Ca6Al2O [C2/m] by r2SCAN meta-GGA -> electrons outside the atoms per formula unit 0.54
Ag2Au2Ba [I4/mmm] by r2SCAN meta-GGA -> mean Bader charge (Ba) 1.37 e, mean Bader charge (Ag) -0.02 e, mean Bader charge (Au) -0.67 e
Ir5LaP2 [Immm] by r2SCAN meta-GGA -> plasma frequency 3.60 eV, rms Fermi velocity 4.40 ×10⁵ m/s, resistivity times mean free path 17.9 ×10⁻¹⁶ Ω m², lowest plasma frequency 2.65 eV, highest plasma frequency 4.49 eV, resistivity times mean free path along best axis 12.3 ×10⁻¹⁶ Ω m²
CoInO3 [Pnma] by r²SCAN+U -> energy above hull 88 meV/atom, density 7.52 g/cm³
Ca2O6PtY [P21/c] by r2SCAN meta-GGA -> nearest neighbours (Pt–O) 1.98 Å, nearest neighbours (Y–O) 2.20 Å, nearest neighbours (Ca–O) 2.35 Å
Cl6CoCsRh [C2] by r²SCAN+U+rVV10 -> mean Bader charge (Cs) 0.90 e, mean Bader charge (Co) 1.27 e, mean Bader charge (Rh) 1.03 e, mean Bader charge (Cl) -0.53 e
Sr2Al2GeO7 [P21] by r²SCAN+SOC -> valence spin splitting 10 meV, valence spin splitting coefficient α 0.06 eV Å, conduction spin splitting 0.00 meV
RhSi3V12 [Pmmm] by r2SCAN meta-GGA -> absorption of a small sphere in water (400 to 700 nm) 11 μm²/μm³, absorption of a small sphere in water (700 to 1350 nm) 3.0 μm²/μm³
Pd2PtZn5 [I4/mmm] by r2SCAN meta-GGA -> plasma frequency 6.13 eV, rms Fermi velocity 8.66 ×10⁵ m/s, resistivity times mean free path 12.0 ×10⁻¹⁶ Ω m², lowest plasma frequency 5.76 eV, highest plasma frequency 6.31 eV, resistivity times mean free path along best axis 11.3 ×10⁻¹⁶ Ω m²
Ca2AgBiS4 [Fmm2] by HSE06 hybrid DFT -> theoretical band gap 1.31 eV
LiNiO4Pt [Imma] by HSE06 hybrid DFT -> theoretical least direct gap 2.05 eV
BiCa2O6Sc [P21/c] by r²SCAN shifted to the HSE06 gap -> refractive index at 589 nm (at 24° from c) 2.08, refractive index at 589 nm (at 10° from a) 2.09, refractive index at 589 nm (along b) 2.10
AuNi3Zn2 [P4/mmm] by r2SCAN meta-GGA -> theoretical band gap 0.00 eV
MgNi2O4 [Cmcm] by r²SCAN+U -> mean Bader charge (Mg) 1.77 e, mean Bader charge (Ni) 1.44 e, mean Bader charge (O) -1.16 e
AmO6Rb6 [R-3] by HSE06 hybrid DFT -> theoretical band gap 2.14 eV
BaLaAuTe2S [Cmcm] by r²SCAN+rVV10 -> nearest neighbours (Au–S) 2.63 Å, nearest neighbours (Au–Te) 2.76 Å, nearest neighbours (La–S) 2.93 Å, nearest neighbours (Ba–S) 3.21 Å